crystal	system	method	remark	result
hydrogen interstitial (H_i) in a-In-Ga-Zn-O with In:Ga:Zn = 1:3:6	154-atom cell, configuration 1, Fermi energy at the conduction band edge, ½H₂ reference	HSE06 (relaxed in HSE06)	a learned potential made the glass; the activation energy is too high, to judge by measurements	combined formation (lowest) and long-range migration energy, E_f + Eb, in the +1 charge state 0.49 eV
bare (100)-oriented copper surface	ordered monolayer of the sulfonic acid C12H26O3S (R-SO3H → RSO3* + ½ H2, R = dodecyl)	r2SCAN+rVV10 on rev-vdW-DF2 geometries	not checked against measurements; a small difference, which magnifies errors	reaction energy ΔEr per molecule inserted into the monolayer (from 3.94 to 4.51 molecules/nm², negative if downhill) -3.1 eV; reaction energy ΔEr per molecule inserted into the monolayer (from 4.51 to 5.26 molecules/nm², negative if downhill) -1.3 eV
an isolated pair of neutral F and Hf atoms	lowest electronic state found, the interaction energy over the bare nuclei's repulsion	scalar-relativistic r2SCAN	not checked against measurements	screening function φ(0.2 Å) 0.218; screening function φ(0.25 Å) 0.166; screening function φ(0.3 Å) 0.129; screening function φ(0.35 Å) 0.100; screening function φ(0.4 Å) 0.0785; screening function φ(0.45 Å) 0.0625
[B(OH)F₂-OSiH₃]⁻ + OH⁻ reaction (B–O bond cleavage, aqueous, cluster model of borosilicate glass)	3 extra explicit H2O, [etchant] = 1 M, dissociative mechanism	ωB97M-V/SMD//B3LYP-D4	this method missed its lab check; continuum solvation is poor at so high a charge	activation free energy at 25 °C (largest rise from the reactants or any earlier minimum) 92.0 kJ mol⁻¹; log10(k_Eyring/s⁻¹) per bond at 25 °C with 1 mol/L etchant -3.3; log10 of the bimolecular Eyring rate constant per bond (L mol⁻¹ s⁻¹, 25 °C, dilute limit) -3.3
wurtzite Ga0.75Sc0.25N with O on 12.5% of the anion sites and compensating vacancies on 4.17% of the cation sites	stress-free, one quasi-random Ga34Sc12N42O6 cell, uniform polarization reversal through the layered hexagonal structure	PBEsol	-	spontaneous polarisation along c, taken as half the switched charge 109.8 μC/cm2
vacuum-separated HfO₂ (001) slab containing 6 cation layers and constructed from the monoclinic structure (space group P21/c)	with 1 adsorbed NH₃ per face in a 26 Å² surface unit cell	r2SCAN+rVV10	not checked against measurements	surface stress along the 5.09 Å cell edge (tensile positive) 0.68 N/m; tension-positive surface stress at right angles to the cell's 5.09 Å side 0.26 N/m; magnitude of the surface shear stress along the 5.09 Å cell edge 0.93 N/m
the aqueous cleavage of the Si-N bond of Si(OH)3-NH2 (a cluster model of silicon nitride) by water (helped by ethylenediamine)	3 further explicit waters, etchant at 1 mol/L, associative path	ωB97M-V/C-PCM//B3LYP-D4	this method missed its lab check; in ωB97M-V/SMD it lies below a neighboring minimum, so is no barrier from that side	TS2 free energy referenced to the free reactants (H-transfer step, T = 25 °C) 10.5 kJ mol⁻¹
Si	arsenic–carbon defect pair (As_Si–Cᵢ), charge 0, spin 1/2, about Cs symmetry, nucleus: Si with 1 C at 1.85 Å and 3 Si at 2.35 to 2.44 Å, 1.85 Å from the atom with the most spin	PBEsol on HSE06 geometries	sensitive to the k-mesh; the isotropic part lacks core polarization	isotropic HFCC of ²⁹Si 15.4 MHz; anisotropic ²⁹Si hyperfine constant b (A∥ = a + 2b) 0.20 MHz
baddeleyite (ZrO₂)	substitutional molybdenum on the zirconium site (MoZr), total spin moment of 1 μB in the +1 charge state and 2 μB in the 0 charge state	r2SCAN	the host also self-traps holes; from an extrapolated curve; such barriers missed their lab check, and real ones can be far lower	Eb,p (classical, CC diagram, q = 0 before capture) 0.54 eV
third transition state in the aqueous cleavage of the Si-N bond of Si(NHSiH3)2(NH2)-NH2 (a cluster model of silicon nitride) by water (helped by H2PO4⁻)	3 further explicit waters, etchant at 1 mol/L, associative path; at this point: Si-O forms	ωB97M-V/SMD//B3LYP-D4	-	Wiberg bond index of the Si–N bond to the leaving group 0.47; IAO partial charge of the central Si 1.72 e; IAO charge q(N) of the leaving atom -0.76 e; Si-O Wiberg bond order (forming bond) 0.13
wurtzite AlN doped with 83.3% Ga on the cation sites	no applied stress, one SQS realization with cell contents Ga₄₀Al₈N₄₈	r2SCAN+rVV10	-	unit-cell parameter a 3.164 Å; c-axis lattice constant 5.145 Å
EtCp–SiH bond scission in adsorbed cyclo[C(CH₂CH₃)(SiH)CHCHCHCH] on Ni/Si-terminated NiSi(111) (both fragments adsorbed)	-	optB88-vdW//rev-vdW-DF2	the same calculation in rev-vdW-DF2 missed its lab check; the surface itself rearranges	activation energy from the adsorbed reactant 0.57 eV